Computed values

## Cd2Hg2Te3S (P1)
Stillinger-Weber (force field) results
energy of mixing from CdHgS2 and CdHgTe2 in the I-42d structure: 14.26 meV/atom